Computed values

Formula & System & Functional & Remark & Thermochemical threshold energy at 0 K [eV] \\
\hline
the gas-phase dissociative electron attachment e⁻ + LaH(OiPr)2 → LaH(OiPr) + OiPr⁻ & - & PBE0-D3(BJ)//ωB97X-D3(BJ) & not checked against measurements & 3.02 \\
gas-phase dissociative ionization e⁻ + Co(CO)2(NO)(thf) → Co(CO)2(thf) + NO⁺ + 2 e⁻ & thf: tetrahydrofuran & PBE0-D3(BJ)//ωB97X-D3(BJ) & not checked against measurements & 11.46 \\
the gas-phase dissociative electron attachment e⁻ + AsH(NEt2)2 → AsH(NEt2) + NEt2⁻ & - & r2SCAN-D4//ωB97X-D3(BJ) & not checked against measurements & 1.31 \\
gas-phase dissociative electron attachment e⁻ + SiMe3(hfac) → SiMe3⁻ + hfac & hfac: hexafluoroacetylacetonato & r2SCAN-D4//ωB97X-D3(BJ) & not checked against measurements & 3.67 \\
the gas-phase ion-pair formation e⁻ + Sc(tBu)Cl2 → Sc(tBu)Cl⁺ + Cl⁻ + e⁻ & - & PBE0-D3(BJ)//ωB97X-D3(BJ) & not checked against measurements & 7.51 \\
dissociative electron capture by gaseous HfF4(OH2) to form atomic fluorine and HfF3(OH2)⁻ (a loose cluster of fragments) & - & CCSD(T)//ωB97X-D3(BJ) & not checked against measurements & 6.05 \\
reaction WOF4(AsH3)(g) + e⁻ → WF4(AsH3)(g) + O⁻(g) & - & CCSD(T)//ωB97X-D3(BJ) & not checked against measurements; some of this molecule's thresholds have a large triples correction & 5.90 \\
gas-phase dissociative ionization e⁻ + MnCp(CO)(N2) → MnCp(N2)⁺ + CO + 2 e⁻ & - & B2GP-PLYP-D3(BJ)//ωB97X-D3(BJ) & not checked against measurements; a ground state's spin is unsure; spin-contaminated & 6.64 \\